When the reaction B-N + NH3 → B-NH2 + H-N of one molecule with one B-N bond in a-SiBCN containing 8 at.% H (Si₂₈B₂₄N₅₄C₈H₁₀ cell) (at one 1.48 Å bond picked for a low transition state, with the attacked B bonded to 2 N and 1 C, and the leaving N to 2 B and 1 Si at angles of 102° and 112° to the bond, in the product) is calculated with r2SCAN+rVV10 (remark: the glass is a bond-switching model; other bonds change too; the molecule falls apart with next to no barrier), the q_Bader(attacked B) is 2.17 e, the atoms-in-molecules (AIM) net charge of the leaving nitrogen is -2.01 e, the QTAIM charge of the molecule's N atom is -1.64 e and the Bader charge q(H) of the transferred atom is 0.47 e. When rutile TiO₂ ((100) film at +2% biaxial strain, space group Pnn2, the ideal rutile cell's axes, single domain at 0 K and fixed strain) is calculated with LDA (remark: the same calculation in r2SCAN+rVV10 missed its lab check; functionals disagree on how polar it is; the cell is polar, so this may be a frozen ferroelectric's response; undoped rutile TiO2 comes out much too soft), the ⟨εs⟩ is 600, the total (electronic + ionic) out-of-plane dielectric constant is 221, the εs along a is 221, the static relative permittivity along the b axis is 500 and the static relative permittivity along the c axis is 1070. When an O atom (bonded to 2 In and 2 Zn; 3.60 Å from the defect) at interstitial H (charge -1; as a hydroxyl; nearest metals Ga at 2.7 Å, In at 2.8 Å, In at 2.8 Å, Zn at 2.9 Å and In at 2.9 Å) in a-InGaZnO₄ is calculated with r²SCAN (remark: such values missed their lab check; a learned potential made the glass; it may ionize in a larger cell; metals trap two of the electrons, and in HSE06 such forms are almost never as stable as charge +1), the ¹⁷O quadrupole coupling constant (C_Q) is 2.19 MHz and the ηQ is 0.25. When pseudomorphic Pd on monolayer WSe2 is calculated with r2SCAN+rVV10, the lattice misfit of the film to the substrate, relative to the film's own fcc (111) (positive = film under tensile strain) is 19.9 %. We ran ωB97X-D3(BJ) on gaseous IrClBr⁻ (triplet, anion of: bromochloroiridium) and found that its R_Ir–Cl is 2.273 angstrom, its R_Ir–Br is 2.399 angstrom and its Br–Ir–Cl angle is 180 deg. We ran HSE06 on Si on Al's site next to a vacancy of Al in alpha-Al2O3 (R-3c) (charge +1, spin 3/2, about C3 symmetry, nucleus: Al with 6 O at 1.80 to 2.07 Å, 1.94 Å from the atom with the most spin, mean of 3 alike) (remark: the ground state is unsure; the isotropic part lacks core polarization) and found that its aluminum-27 A-tensor principal value closest to zero is -4.52 MHz, its ²⁷Al principal hyperfine constant Aii (middle in magnitude) is -5.83 MHz and its ²⁷Al principal hyperfine constant Aii (largest in magnitude) is -6.05 MHz. We ran PBE0-D3(BJ) on the gas-phase reaction GeEt4 + H2O → GeEt3(OH) + C2H6 and found that its imaginary frequency of the transition state (absolute value) is 1393 cm^-1, its transition-state O-H bond length (bond being broken) is 1.217 angstrom, its transition-state Ge-C bond length (bond being broken) is 2.464 angstrom, its d(C-H) of the forming bond in the transition state is 1.387 angstrom and its d(Ge-O) of the forming bond in the transition state is 2.140 angstrom. When the reaction GaCH3(g) + NH2* → NH(GaH(CH3))* (insertion in a surface bond) at a surface Ga atom on H-terminated GaN(0001) apart from the reaction site (H on three top atoms in four, a neighbouring Ga bears H, 1.05 nm² cell) is calculated with r2SCAN+rVV10 (remark: the surface rearranged as it relaxed), the ZPE contribution to the surface reaction barrier Ea, referenced to the adsorbed reactant is -0.17 eV, the ZPE contribution to the saddle-point energy relative to the separated reactants is -0.06 eV, the ZPE shift of the initial-state adsorption energy (before reaction) is 0.10 eV and the change in zero-point energy from the separated reactants to the product is -0.03 eV.